Calculated properties

crystal & symmetry & case & functional & remark & result \\
\hline
lead(II) zirconate & Pbam, #55 & Ba$_\text{Pb}$, 4h site, CN = 8 (O), d$_{avg}$ = 2.73 Å & hybrid DFT (HSE06) & this charge state isn't settled & d$_{min}$(Ba–O), q = +2 2.56 angstrom; off-center distance of the Ba dopant, charge state +2 0.44 angstrom; d$_{min}$(Ba–O), q = 0 2.65 angstrom; off-center distance of the Ba dopant, charge state 0 0.30 angstrom \\
Si2ON2 & Cmc21 & Ba on Si's site & DFT (r2SCAN) & - & d$_{min}$(Ba–O), q = 0 2.26 angstrom; off-center distance of the Ba dopant, charge state 0 2.37 angstrom; d$_{min}$(Ba–O), q = -1 2.29 angstrom; off-center distance of the Ba dopant, charge state -1 2.24 angstrom; d$_{min}$(Ba–O), q = -2 2.33 angstrom; off-center distance of the Ba dopant, charge state -2 1.46 angstrom \\
anatase titanium(IV) oxide & - & Ba$_\text{Ti}$ & DFT (r2SCAN) & - & d$_{min}$(Ba–O), q = 0 2.38 angstrom; off-center distance of the Ba dopant, charge state 0 1.04 angstrom; d$_{min}$(Ba–O), q = -2 2.32 angstrom; off-center distance of the Ba dopant, charge state -2 0.70 angstrom \\
B1 magnesium monoxide & - & Ba$_\text{Mg}$ & DD-RSH-CAM & - & d$_{min}$(Ba–O), q = +3 2.25 angstrom; off-center distance of the Ba dopant, charge state +3 0.03 angstrom; d$_{min}$(Ba–O), q = +2 2.26 angstrom; off-center distance of the Ba dopant, charge state +2 0.03 angstrom; d$_{min}$(Ba–O), q = +1 2.26 angstrom; off-center distance of the Ba dopant, charge state +1 0.03 angstrom \\
monoclinic hafnium(IV) oxide & P2$_{1}$/c, #14 & Ba$_\text{Hf}$ & hybrid DFT (HSE06) & this charge state isn't settled & d$_{min}$(Ba–O), q = +4 2.37 angstrom; off-center distance of the Ba dopant, charge state +4 0.65 angstrom; d$_{min}$(Ba–O), q = +2 2.38 angstrom; off-center distance of the Ba dopant, charge state +2 0.88 angstrom; d$_{min}$(Ba–O), q = 0 2.34 angstrom; off-center distance of the Ba dopant, charge state 0 0.34 angstrom \\
Cu2O & Pn-3m & Ba on Cu's site & DD-RSH-CAM & - & d$_{min}$(Ba–O), q = +1 2.44 angstrom; off-center distance of the Ba dopant, charge state +1 0.75 angstrom \\
IGZO & R3m, #160 & Ba$_\text{Zn}$ & hybrid DFT (HSE06) & this charge state isn't settled & d$_{min}$(Ba–O), q = 0 2.32 angstrom; off-center distance of the Ba dopant, charge state 0 0.25 angstrom \\
α-quartz silicon(IV) oxide & - & Ba$_\text{Si}$ & hybrid DFT (HSE06) & this charge state isn't settled & d$_{min}$(Ba–O), q = -2 2.36 angstrom; off-center distance of the Ba dopant, charge state -2 0.93 angstrom \\
c-diindium trioxide & - & Ba$_\text{In}$, Wyckoff 8a site, 6-fold coordinated by O, mean neighbour distance 2.18 Å & hybrid DFT (HSE06) & - & d$_{min}$(Ba–O), q = +3 2.42 angstrom; off-center distance of the Ba dopant, charge state +3 1.00 angstrom; d$_{min}$(Ba–O), q = 0 2.49 angstrom; off-center distance of the Ba dopant, charge state 0 0.37 angstrom; d$_{min}$(Ba–O), q = -1 2.49 angstrom; off-center distance of the Ba dopant, charge state -1 0.40 angstrom \\